{"formula": "CSi7", "sg": "No. 6", "case": "uniaxial [100] strain of -1.5%", "xc": "r²SCAN", "volume [Å³/atom]": 17.1}
{"formula": "alpha-LiH2N", "sg": "No. 82", "xc": "LDA", "mean electron effective mass [m_e]": 0.54}
{"formula": "PbSiGe", "sg": "No. 8", "xc": "LDA", "remark": "doubtful: it includes the strain energy of another functional's geometry", "formation energy [eV/atom]": 0.27}
{"formula": "ordered ZrS1.5Se0.5", "sg": "No. 164", "xc": "GFN1-xTB (tight binding)", "remark": "doubtful: it relaxed to a cell whose proportions differ from the given one's by over 8%", "shear modulus (Hill average) [GPa]": 12.49, "Young's modulus (Hill average) [GPa]": 34.68, "elastic constant C11 [GPa]": 110.2, "elastic constant C12 [GPa]": 51.57, "elastic constant C13 [GPa]": 23.48}
{"formula": "CuLaSrO4", "sg": "No. 65", "case": "-2.4% biaxial strain parallel to (001)", "xc": "r²SCAN", "longest distance from La to its first shell of neighbours [Å]": 2.778, "strain normal to the (001) plane [%]": 2.296}
{"formula": "ordered In0.75Ga0.25P", "sg": "No. 97", "case": "under 0.5 GPa", "xc": "r²SCAN", "volume [Å³/atom]": 20.1}
{"formula": "LuNbO4 (lutetium niobate)", "sg": "No. 115", "xc": "SevenNet-l3i5 (machine-learned potential)", "lowest optical phonon at the zone centre (negative if imaginary) [cm⁻¹]": -188.6}
{"formula": "MoWTaS6", "sg": "No. 156", "case": "+0.75% biaxial strain parallel to (0001)", "xc": "rVV10", "density of states within about 0.2 eV of the Fermi level [states/eV per atom]": 0.284, "energy relative to the unstrained cell [meV/atom]": 1.765, "mean in-plane stress, positive in tension [GPa]": 1.921}
{"formula": "Ga2InN2Sb", "sg": "No. 119", "xc": "HSE06", "computed band gap [eV]": 0.00}
{"formula": "BiZnHgBr", "sg": "No. 156", "xc": "PET-OMat-S (machine-learned potential)", "formation energy [eV/atom]": -0.19}
{"formula": "alpha-quartz silica", "case": "-2% biaxial strain parallel to (0001)", "xc": "MS2", "energy relative to the unstrained cell [meV/atom]": 3.646, "mean in-plane stress, positive in tension [GPa]": -1.823}
{"formula": "InF3 (indium fluoride)", "sg": "No. 221", "case": "fixed ScF3 cell", "xc": "LDA", "remark": "doubtful", "hole mass (harmonic mean over directions) [m_e]": 0.832}
{"formula": "Sc2Cu2S3Se", "sg": "No. 5", "case": "uniaxial [100] strain of -2%", "xc": "PBE0", "computed band gap [eV]": 2.86}
{"formula": "HgPbSSe", "sg": "No. 156", "xc": "PBE+U", "mean electron effective mass [m_e]": 0.11}
{"formula": "BiSrNO2", "sg": "No. 140", "case": "under 2.5 GPa", "xc": "PBEsol", "volume [Å³/atom]": 14.4}
{"formula": "Ga2In2Se3Te", "sg": "No. 156", "xc": "HSE06@PBE", "computed smallest direct gap [eV]": 0.823}